Calculated properties

Cs<sub>2</sub>BaI<sub>4</sub> in C2/m, (010) surface plane, film 12.7 angstroms in thickness | GGA-PBEsol | E<sub>vac</sub> − E<sub>VBM</sub>: 5.39 eV
FrRb<sub>4</sub>H<sub>5</sub> in Immm, (100) surface plane, film 6.4 angstroms in thickness | HSE | E<sub>vac</sub> − E<sub>VBM</sub>: 3.54 eV
Ba<sub>3</sub>SiO in Pnma, (001) surface plane, film 11.1 angstroms in thickness | HSE | E<sub>vac</sub> − E<sub>VBM</sub>: 1.78 eV
rock-salt lead telluride, (110) surface plane, film 9.1 angstroms in thickness | GGA-PBEsol | E<sub>vac</sub> − E<sub>VBM</sub>: 4.75 eV [observed: PbTe (Fm-3m): ionisation energy 4.9 eV (photoemission threshold)]